Formula; Symmetry; System; Functional; Remark; Result
LaPbAlTiO6; P42/mmc; -3% biaxial strain in the (001) plane; DFT (PBEsol); -; "hole effective mass (harmonic mean over directions) 0.678 m0; strain-induced change in total energy 25.70 meV per atom; average of the two in-plane principal stresses (tension taken as positive) -12.50 GPa"
Cs5AgSe3; P-62m, #189; -; DFT (PBE); -; hole effective mass (harmonic mean over directions) 2.057 m0
RbLuPI; R3m, #160; at a pressure of 4 GPa; DFT (PBE); doubtful; hole effective mass (harmonic mean over directions) 0.850 m0
MgCd2ZnTe4; Cm, #8; +3% shear, axes [100] and [010]; GLLB-SC; -; hole effective mass (harmonic mean over directions) 0.285 m0
HfTiO4; Pmc21; -; PBE+U; -; hole effective mass (harmonic mean over directions) 3.247 m0
Rb2Pd3Te4; Fddd; on the lattice of Rb2Pd3Se4; LAK; doubtful: the gap is so narrow that the bands may be inverted; hole effective mass (harmonic mean over directions) 0.527 m0
K2AuAs; Cmcm, #63; biaxial ε_∥ = +2%, (001) plane; DFT (PBE); -; "hole effective mass (harmonic mean over directions) 1.492 m0; strain-induced change in total energy 3.305 meV per atom; average of the two in-plane principal stresses (tension taken as positive) 0.858 GPa"
Bi2ScAlO6; P-6m2; -; DFT (PBEsol); -; "hole effective mass (harmonic mean over directions) 1.425 m0; Voigt–Reuss–Hill shear modulus 48.79 GPa; Hill-averaged Young's modulus 132.5 GPa; second-order elastic constant C11 195.0 GPa; second-order elastic constant C12 134.9 GPa"
Sc2CO5; Imm2; -; PBE+D3(BJ); doubtful; hole effective mass (harmonic mean over directions) 1.524 m0
ordered WS1.5Te0.5; P-3m1, #164; P3m1 ordered phase, 5% dissimilar pairs; DFT (LDA); doubtful: the gap is so narrow that the bands may be inverted; hole effective mass (harmonic mean over directions) 0.729 m0
Ca2H2ClBr; P4mm, #99; -; PBE+D2; doubtful; hole effective mass (harmonic mean over directions) 2.066 m0
Na2LaYO4; C2/m, #12; -; LDA (VWN); -; hole effective mass (harmonic mean over directions) 1.472 m0